First-principles data

Crystal, System, Functional, Remark, C_Q (e²qQ/h) of ¹⁷O [MHz], Quadrupolar asymmetry
InGaZnO₄ in the amorphous state, "O atom (bonded to 2 In and 1 Ga; 3.85 Å from the defect) at interstitial H (charge -1; as a hydroxyl; nearest metals Ga at 2.5 Å, Ga at 2.7 Å, In at 2.8 Å, Ga at 3.2 Å and Zn at 3.2 Å)", r²SCAN, "such values missed their lab check; a learned potential made the glass; it may ionize in a larger cell; metals trap two of the electrons, and in HSE06 such forms are almost never as stable as charge +1; includes a lasting rearrangement of the glass", 4.32, 0.49